According to B3LYP-D4/C-PCM, the third TS of the aqueous Si(OH)3-OSiH3 + H3PO4 reaction (Si-O bond-breaking pathway, cluster model of SiO2) (1 further explicit water, etchant at 1 mol/L, associative path; at this point: Si-O breaks) has a Si-O bond distance (bond to the leaving group) of 2.414 Å and an imaginary-mode frequency ν_i (magnitude) of 83 cm⁻¹. At the B3LYP-D4/C-PCM level, the second transition state in the aqueous acid hydrolysis of the Si-O bond of Si(OH)2F-OSi(OH)3 (a cluster model of SiO2) by H3O⁺ (2 further explicit waters, etchant at 1 mol/L, associative path; at this point: H transfer) shows a Si-O bond distance (bond to the leaving group) of 1.821 Å and an imaginary-mode frequency ν_i (magnitude) of 306 cm⁻¹. According to B3LYP-D4/C-PCM, the first intermediate in the aqueous cleavage of the Si-O bond of Si(OH)2-O in the ring Si(OH)2O(SiH2O)3 (a cluster model of SiO2) by H3PO4 with H3O⁺ (3 further explicit waters, etchant at 1 mol/L, its parts already together, associative path; at this point: adduct) has a Si-O bond distance (bond to the leaving group) of 1.638 Å. According to B3LYP-D4/C-PCM, intermediate 2 of the F⁻-induced Si-O bond cleavage of Si(OSiH3)F2-OSiH3, a cluster model of SiO2, in water (1 further explicit water, etchant at 1 mol/L, associative path; at this point: adduct) has a Si-O bond distance (bond to the leaving group) of 1.720 Å. At the B3LYP-D4/C-PCM level, the first transition state in the aqueous cleavage of the Si-O bond of Si(OH)2-O in the ring Si(OH)2O(SiH2O)3 (a cluster model of SiO2) by HF2⁻ with NH4⁺ (3 further explicit waters, etchant at 1 mol/L, its parts already together, associative path; at this point: Si-F forms and H transfer) shows a Si-O bond distance (bond to the leaving group) of 1.634 Å, an imaginary-mode frequency ν_i (magnitude) of 144 cm⁻¹, a Si···F distance for the bond being formed of 2.251 Å and a ∠(forming bond, bond to LG) of 81 °. At the B3LYP-D4/C-PCM level, the first transition state in the aqueous cleavage of the Si-O bond of SiF-O at a bridgehead of the cage Si(OSiH2O)3SiH (a cluster model of SiO2) by HF (3 further explicit waters, etchant at 1 mol/L, associative path; at this point: Si-F forms and H transfer) shows a Si-O bond distance (bond to the leaving group) of 1.627 Å, an imaginary-mode frequency ν_i (magnitude) of 235 cm⁻¹, a Si···F distance for the bond being formed of 2.268 Å and a ∠(forming bond, bond to LG) of 80 °. According to B3LYP-D4/C-PCM, third intermediate, HF2⁻(aq) cleavage of Si-O in SiF3-OSi(OH)3 (cluster model of SiO2) (2 further explicit waters, etchant at 1 mol/L, associative path; at this point: adduct) has a Si-O bond distance (bond to the leaving group) of 1.932 Å.